DFT results

## RbAu(IO3)4 (C2)
r2SCAN meta-GGA results
electron density of states mass: 9.9 m_e
effective density of conduction states at 300 K: 7.9e+20 per cm³
distance to the next conduction band: 1.08 eV
hole mass: 12 m_e
hole density of states mass: 12 m_e
effective density of valence states at 300 K: 1e+21 per cm³

## Cd3O2F2 (P21/c)
r2SCAN meta-GGA results
electron density of states mass: 0.28 m_e
effective density of conduction states at 300 K: 3.7e+18 per cm³
distance to the next conduction band: 4.30 eV
hole mass: 3.8 m_e
hole density of states mass: 9.1 m_e
effective density of valence states at 300 K: 6.9e+20 per cm³

## Na2MgSn (P63/mmc)
r2SCAN meta-GGA results
electron density of states mass: 0.41 m_e
effective density of conduction states at 300 K: 6.6e+18 per cm³
distance to the next conduction band: 2.40 eV
hole mass: 0.52 m_e
hole density of states mass: 2.4 m_e
effective density of valence states at 300 K: 9.4e+19 per cm³

## NaAg3F6 (Amm2)
r2SCAN meta-GGA results
electron density of states mass: 6.1 m_e
effective density of conduction states at 300 K: 3.8e+20 per cm³
distance to the next conduction band of its spin: 0.32 eV
hole mass: 7.0 m_e
hole density of states mass: 6.0 m_e
effective density of valence states at 300 K: 3.7e+20 per cm³

## BaMg2Ti2O7 (Imm2)
r2SCAN meta-GGA results
electron density of states mass: 4.3 m_e
effective density of conduction states at 300 K: 2.2e+20 per cm³
distance to the next conduction band: 0.25 eV
hole mass: 1.8 m_e
hole density of states mass: 4.3 m_e
effective density of valence states at 300 K: 2.2e+20 per cm³

## CdIn2Se4 (P-42m)
r²SCAN+rVV10 results
electron density of states mass: 0.15 m_e
effective density of conduction states at 300 K: 1.5e+18 per cm³
distance to the next conduction band: 1.35 eV
hole mass: 0.93 m_e
hole density of states mass: 3.6 m_e
effective density of valence states at 300 K: 1.7e+20 per cm³

## MgCr3O9 (Cc)
r²SCAN+U results
electron density of states mass: 7.6 m_e
effective density of conduction states at 300 K: 5.3e+20 per cm³
distance to the next conduction band of its spin: 0.21 eV
hole density of states mass: 17 m_e
effective density of valence states at 300 K: 1.7e+21 per cm³
distance to the next valence band of its spin: 0.05 eV

## TlNiAsBr6 (P312)
r²SCAN+U+rVV10 results
electron density of states mass: 11 m_e
effective density of conduction states at 300 K: 8.6e+20 per cm³
distance to the next conduction band of its spin: 0.03 eV
hole mass: 1.9 m_e
hole density of states mass: 1.8 m_e
effective density of valence states at 300 K: 5.9e+19 per cm³

## Ba2PtTiO6 (Fm-3m)
r2SCAN meta-GGA results
electron density of states mass: 3.8 m_e
effective density of conduction states at 300 K: 1.9e+20 per cm³
distance to the next conduction band: 0.00 eV
hole mass: 2.5 m_e
hole density of states mass: 11 m_e
effective density of valence states at 300 K: 9.3e+20 per cm³

## MgAlO(AsO4) (C2/c)
r2SCAN meta-GGA results
electron density of states mass: 0.44 m_e
effective density of conduction states at 300 K: 7.4e+18 per cm³
distance to the next conduction band: 1.74 eV
hole mass: 4.0 m_e
hole density of states mass: 10 m_e
effective density of valence states at 300 K: 8.4e+20 per cm³

## RbNa2LiCl4 (Cmcm)
r²SCAN+rVV10 results
electron density of states mass: 0.43 m_e
effective density of conduction states at 300 K: 7.1e+18 per cm³
distance to the next conduction band: 0.85 eV
hole mass: 3.9 m_e
hole density of states mass: 4.3 m_e
effective density of valence states at 300 K: 2.2e+20 per cm³

## NaLiNb2Te4 (P-3m1)
r2SCAN meta-GGA results
electron density of states mass: 2.0 m_e
effective density of conduction states at 300 K: 6.9e+19 per cm³
distance to the next conduction band: 0.42 eV
hole mass: 0.84 m_e
hole density of states mass: 0.84 m_e
effective density of valence states at 300 K: 1.9e+19 per cm³